Relaxed structures from a DFT study of these cases:
- an O vacancy near the interface of amorphous HfO2 on amorphous InGaZn4O7
- an O vacancy with added H near the interface of amorphous HfO2 on amorphous InGaZn4O7

They can include metastable forms and reference structures, such as a clean host or a free molecule. Learned potentials proposed many of the starting structures, and made any amorphous part.

A periodic cell (Ga11Hf40In11O156Zn44, charge +2), relaxed in HSE06:
262
Lattice="11 0 0 0 11 0 0 0 26.5684" pbc="T T T"
O 4.362 8.598 0.141
O 10.924 7.092 0.537
O 2.918 6.468 0.672
In 1.453 2.486 0.839
O 9.7 9.468 0.849
O 6.753 8.917 0.884
Zn 0.15 10.753 1.03
Zn 7.312 7.052 1.071
O 6.139 5.498 1.329
Zn 5.92 1.735 1.371
Zn 2.807 8.344 1.411
O 1.301 4.44 1.46
In 7.967 10.449 1.547
O 5.162 10.935 1.485
O 1.816 9.925 1.563
O 10.865 1.528 2.008
Zn 4.395 6.005 1.965
Zn 3.317 0.038 2.089
Zn 10.18 7.908 2.155
O 7.8 1.351 2.323
O 2.61 1.817 2.447
Zn 5.5 9.121 2.461
O 5.415 3.111 2.613
O 8.9 4.036 2.591
Ga 9.3 2.278 2.739
Zn 6.909 4.27 2.654
O 8.446 7.173 2.739
O 4.189 7.789 2.871
Zn 1.511 5.141 3.187
O 7.063 9.867 3.535
O 3.471 5.386 3.635
O 0.148 6.473 3.633
Zn 0.985 1.764 3.709
In 3.736 3.131 3.713
O 10.26 9.124 3.902
O 4.025 10.55 3.921
In 9.068 5.599 4.001
Zn 5.83 0.217 4.305
Zn 8.216 8.55 4.333
O 1.733 3.457 4.38
O 9.958 1.791 4.485
O 7.134 4.723 4.576
Ga 3.603 7.055 4.556
O 2.196 8.353 4.741
Zn 10.118 10.868 4.746
Ga 0.406 7.913 4.753
O 4.963 2.005 5.089
Ga 2.788 10.067 5.116
O 1.309 0.304 5.196
Zn 6.339 3.267 5.516
O 8.209 7.082 5.612
O 10.048 4.854 5.738
O 5.001 7.34 5.709
Zn 1.063 4.579 5.821
Zn 6.482 6.084 5.859
Zn 9.577 2.971 6.06
O 9.029 10.317 6.237
O 2.322 5.972 6.275
O 6.186 10.775 6.265
O 10.947 7.801 6.519
Zn 5.509 8.958 6.625
Zn 4.609 0.997 6.715
Ga 1.152 1.342 6.746
O 7.846 2.32 6.779
O 3.653 9.949 6.767
O 0.447 3.005 6.933
O 5.539 4.578 6.908
Ga 7.772 0.422 6.957
In 9.474 6.363 7.147
Zn 3.817 5.325 7.36
Zn 10.374 9.486 7.439
O 2.775 1.224 7.636
Zn 1.65 7.202 7.71
O 10.986 0.401 7.836
O 7.936 5.333 8.158
O 5.373 1.93 8.319
O 6.448 8.187 8.271
In 6.73 3.549 8.409
Ga 2.729 10.416 8.391
O 1.508 9.013 8.466
Zn 0.812 4.081 8.605
O 0.002 5.879 8.629
O 7.61 0.047 8.789
O 2.773 4.171 8.761
O 3.475 6.809 8.807
Zn 3.581 2.472 9.033
O 9.713 8.453 9.037
Zn 4.63 8.262 9.278
Zn 5.703 0.453 9.524
Ga 0.241 1.095 9.523
O 4.22 10.145 9.55
In 6.753 6.304 9.553
In 7.837 9.11 9.584
O 0.143 2.816 9.879
O 1.792 0.198 9.95
O 5.515 4.677 10.006
Zn 8.3 1.172 10.317
O 7.7 3.014 10.324
Ga 10.291 6.423 10.271
In 0.463 9.384 10.26
In 3.544 5.379 10.365
O 10.006 0.126 10.555
O 5.809 7.713 10.731
O 4.09 1.853 10.811
O 8.463 6.335 10.825
O 0.391 7.566 11.157
O 6.599 0.666 11.259
Zn 8.65 4.339 11.433
Zn 6.019 2.553 11.514
O 10.525 4.967 11.487
In 3.458 10.854 11.519
Zn 0.622 3.369 11.647
O 8.086 9.173 11.632
O 2.402 4.295 11.816
O 3.551 6.685 12.1
O 1.723 9.773 12.093
Zn 1.977 7.875 12.328
Zn 9.402 10.484 12.291
Zn 3.304 2.667 12.366
Ga 5.07 7.695 12.445
Zn 8.135 7.418 12.558
O 4.735 9.508 12.585
Zn 6.606 10.301 12.63
O 10.991 2.297 13.104
Zn 10.932 5.668 13.217
O 5.449 3.238 13.272
O 8.311 3.874 13.316
O 3.751 0.869 13.373
O 6.392 6.799 13.352
O 8.442 0.692 13.512
Zn 2.763 5.303 13.524
Ga 9.211 2.333 13.816
O 10.274 9.755 13.814
Zn 1.107 10.582 13.818
Zn 6.571 4.769 13.883
O 9.389 6.716 13.914
O 1.372 6.903 13.854
O 2.702 3.123 14.246
O 7.06 9.423 14.29
Zn 10.774 8.037 14.483
Zn 4.086 10.076 14.612
Hf 4.461 2.273 14.816
O 10.844 4.518 14.811
O 4.444 8.087 14.957
O 2.195 9.472 15.005
Hf 0.841 2.693 15.064
Hf 8.673 10.309 15.211
O 1.271 0.779 15.352
O 3.078 5.601 15.359
O 7.148 5.784 15.492
Hf 6.437 7.763 15.479
O 9.856 2.039 15.552
Hf 9.19 5.367 15.58
Hf 2.549 7.534 15.803
O 4.793 0.633 15.929
O 8.47 8.315 16.05
O 4.927 3.716 16.128
O 7.617 0.625 16.337
O 8.149 3.844 16.345
O 0.576 7.763 16.261
O 10.265 10.036 16.456
O 1.696 3.33 16.8
O 5.953 9.2 16.949
Hf 1.334 10.347 16.885
Hf 3.264 4.641 17.127
O 5.599 6.675 17.106
Hf 8.728 2.12 17.336
O 9.664 6.122 17.34
Hf 6.525 4.785 17.45
O 2.878 9.009 17.356
Hf 9.985 8.164 17.451
Hf 5.922 0.143 17.588
O 3.018 6.551 17.713
O 1.905 0.835 18.02
Hf 4.574 8.093 18.12
O 10.178 3.574 18.219
O 10.193 1.06 18.316
O 7.205 2.993 18.412
O 4.772 4.417 18.531
Hf 0.843 2.391 18.578
O 0.209 9.468 18.642
O 7.583 0.47 18.84
O 7.56 5.848 18.883
O 8.64 8.744 18.901
O 4.873 9.992 18.936
O 5.082 1.571 19.183
O 2.248 3.986 19.183
Hf 9.426 5.141 19.316
O 0.367 6.9 19.435
Hf 9.365 10.642 19.584
O 5.542 7.504 19.832
Hf 4.147 3.291 20.096
Hf 7.158 2.04 20.326
Hf 7.588 7.72 20.29
Hf 1.048 8.761 20.342
Hf 1.665 5.642 20.352
Hf 4.328 0.023 20.51
O 8.557 3.688 20.512
O 2.378 10.323 20.509
O 0.595 2.055 20.565
O 2.69 7.508 20.679
O 8.946 1.16 20.834
O 10.842 4.708 20.844
O 8.953 6.49 20.971
O 3.275 1.703 21.125
O 5.834 3.435 21.13
O 10.861 10.344 21.063
O 3.497 4.965 21.262
O 8.313 9.547 21.27
O 6.138 0.524 21.377
Hf 9.957 2.746 21.642
Hf 4.63 7.406 21.68
Hf 1.552 0.709 21.831
O 4.657 9.478 21.863
O 10.957 7.987 22.065
O 6.658 8.012 22.151
O 1.343 5.898 22.416
O 5.705 5.897 22.642
Hf 10.1 5.944 22.588
O 7.787 2.496 22.699
Hf 6.523 10.063 22.703
Hf 9.835 9.82 22.826
O 10.815 1.153 22.95
O 1.684 3.248 22.98
Hf 6.518 4.073 22.988
O 1.653 9.719 22.985
Hf 2.935 4.637 23.214
O 10.235 3.951 23.269
O 8.198 5.464 23.433
O 3.529 7.277 23.382
Hf 1.511 7.721 23.467
O 8.241 10.822 23.587
O 4.608 3.469 23.66
O 8.854 8.157 23.721
O 2.36 0.984 23.756
Hf 7.05 7.075 24.076
O 5.698 0.565 24.211
Hf 0.51 2.451 24.503
O 10.941 6.697 24.501
O 6.018 8.873 24.487
Hf 7.73 1.476 24.649
O 10.767 9.619 24.694
Hf 4.039 1.856 24.856
O 2.449 5.656 24.904
O 7.168 3.559 24.988
Zn 9.107 4.079 24.973
Hf 1.823 10.422 24.962
O 9.514 2.048 25.121
O 5.564 6.102 25.257
O 2.122 8.411 25.286
Hf 3.876 7.147 25.48
O 2.376 2.884 25.581
Hf 9.825 8.071 25.636
O 3.636 0 25.754
O 10.96 4.063 25.781
O 8.159 6.986 25.879
O 0.806 0.85 26.033
Hf 5.533 10.151 26.053
O 7.24 0.373 26.319
Zn 5.87 4.379 26.253
O 5.085 2.578 26.372
Hf 1.066 5.612 26.412
